Simulation summary

[r2SCAN+rVV10] C₁₀H₁₈O₆ (P2₁/c): DOS effective mass md* of the conduction band = 1.0 m0, effective conduction band density of states (300 K) = 2.7e+19 per cm³, CB1–CB2 separation = 0.41 eV, hole eff. mass = 2.1 m0, hole density-of-states effective mass = 2.4 m0, Nv at 300 K = 9.3e+19 per cm³
[r²SCAN] RhPt₆Sn (P4/mmm): cell volume per atom = 15.7 Å3/atom
[r²SCAN] PrMgSn (Pnma) (remark: 4f moments left out): d ln μ/d ln V of the magnetic moment μ = 0.23, bulk modulus = 56.2 GPa
[r²SCAN] LiIn2GaF6 (Fm-3m): mean Bader atomic volume of lithium = 3.5 Å³, mean Bader atomic volume of indium = 22.9 Å³, mean Bader atomic volume of gallium = 6.5 Å³, mean Bader atomic volume of fluorine = 13.6 Å³